DFT results

C interstitial defect in the vicinity of the nitrided SiO₂/4H-SiC{0001} polar-face interface, 0.6 Å into the amorphous SiO2 from interface 2, the C face, (000-1), of 4H-SiC against nitrided SiO2, bonded to 1 C + 1 O at charge +2, bonded to 1 C + 1 O + 1 Si at charge -2
functional: TASK
remark: one site in one model; one charge is only metastable; includes a wider rearrangement of the stack; the same calculation in HSE06 missed its lab check
ε(+1/0) − E_VBM, 4H-SiC: -0.08 eV

the transition state of the gas-phase protolysis Ta(OH)3I2 + H2O → Ta(OH)4I + HI, singlet path, step 2 of 2
functional: ωB97X-D3(BJ)
magnitude of the imaginary wavenumber: 501 cm-1
Hirshfeld fragment charge (first reactant): 0.01 e

interstitial Ir atom in sp²-bonded a-BN, average of the lowest-energy sites of the cells
functional: r2SCAN
remark: not checked against measurements; the glass is a bond-switching model; the guest binds to a flaw of the glass in some cells
transition level ε(+/0) measured from the VBM: 0.58 eV
transition level ε(0/-) measured from the VBM: 1.21 eV

dimerized Ge(100)-(2×1) with one terminal Ge-H bond per dimer atom, etch step (*Ge)2(*GeH)GeCl + H2O(g) → (*Ge)2GeCl(OH) + *GeH2 (H2O breaking the Ge-Ge dimer bond), 1.28 nm² surface cell
functional: r2SCAN+rVV10
Δμ⊥ per cell (initial surface → TS, outward positive): 0.40 e Å
partial atomic charge (Hirshfeld) of the reacting O in the transition structure: -0.17 e
partial atomic charge (Hirshfeld) of the reacting H in the transition structure: 0.10 e
outward dipole moment of the cell with the products adsorbed, relative to the unreacted surface: 0.16 e Å

ZnInGaO₄ (R3m), Sb_Zn center, ordered structure, charge state +2, 1 unpaired electron
functional: r2SCAN
d(Sb–O) for the 3 closest O atoms: 2.01 angstrom
k_stretch(Sb–O) for the 3 nearest O atoms: 12.8 eV/Å²
separation between antimony and its 4th closest neighboring oxygen atom: 2.02 angstrom
Sb–O stretching force constant for the 4th nearest O atom: 9.6 eV/Å²
separation between antimony and its 5th closest neighboring oxygen atom: 2.29 angstrom
Sb–O stretching force constant for the 5th nearest O atom: -0.5 eV/Å²

CH₃OH* on C₂H₅-precovered Ru(101̄5), 5.9 C₂H₅ nm⁻², surface cell area 1.35 nm²
functional: rev-vdW-DF2
remark: the layer has a lower arrangement that the search missed; the search may have missed a lower arrangement of the layer
d(O_ads–Ru_surf), shortest: 2.39 angstrom
max. C-H bond length (adsorbate): 1.10 angstrom
adsorbate C–O bond length: 1.43 angstrom
adsorbate O–H bond length: 1.00 angstrom

Si (001) (2×1 phase, H-capped elsewhere), band of the Ge-B stretch of BH2 bonded to Ge and Si (mixed with the wag of BH2 bonded to Ge and Si; bend of SiH bonded to B and two Si; the higher in wavenumber of 2 such; one mode per cell) at the reacting site after the step BH3(g) → BH2* + H* (at the two atoms of one dimer (bare Si and bare Ge)), cell area 2.4 nm²
functional: PBEsol
remark: other bonds also changed, which the equation doesn't show; the product may have lower forms
mean bond distance of the stretching bonds: 1.985 angstrom

Li on Ti's site in amorphous Ti47N33O20, mean over sites
functional: r2SCAN
remark: not checked against measurements; a learned potential made the glass
E_sub (vs. bulk Li and bulk Ti): 1.08 eV

one hydrogen atom introduced into the amorphous Ru₇₀Ta₃₀ structure, averaged over supercells, rate-determining saddle of the easiest path percolating through the periodic cell
functional: r2SCAN
remark: a learned potential made the glass
dNN of H: 1.71 angstrom
H coordination number: 3.3

theta-Al₂O₃, Mg_Al–v_Al center, charge -1, spin 3/2, on the Al site with 4 O at a mean 1.77 Å and the Al site with 6 O at a mean 1.93 Å, about Cs symmetry, nucleus: Mg with 6 O at 1.99 to 2.15 Å, part of the defect, 3.56 Å from the atom with the most spin
functional: DD-PBE0 on HSE06 geometries
remark: the ground state is unsure; the isotropic part lacks core polarization
²⁵Mg isotropic hyperfine coupling constant: 0.28 MHz
b(²⁵Mg) = (A∥ − a)/2: -0.06 MHz

Si-O bond breaking by acid hydrolysis (H₃O⁺, aqueous) in the Si(OSiH₃)₂F-OSiH₃ cluster model of SiO₂, microsolvated by 3 extra waters, 1 mol/L etchant, associative route
functional: ωB97M-V/SMD//B3LYP-D4
remark: this method missed its lab check; probably too high, as the hydronium must stay beside the bond
free energy of activation ΔG_act (25 °C, max. rise from reactants or any prior minimum): 91.4 kJ mol⁻¹
decadic logarithm of the Eyring–Polanyi rate per bond in s⁻¹ at 25 °C with etchant at 1 mol dm⁻³: -3.2
dilute-limit log k at 25 °C (k = second-order Eyring rate constant per bond in M⁻¹ s⁻¹): -3.2

interstitially incorporated K in amorphous TaN, largest-void insertion with ionic relaxation, mean of the per-site values
functional: PBEsol on r2SCAN geometries
remark: the same calculation in r2SCAN missed its lab check; a learned potential made the glass; the glass settled further at some sites; an estimate, as the glass settled further at some sites; other atoms move most in some hops; single hops understate the barrier to diffusion
solution energy at the easiest hop's saddle against bulk K: 4.91 eV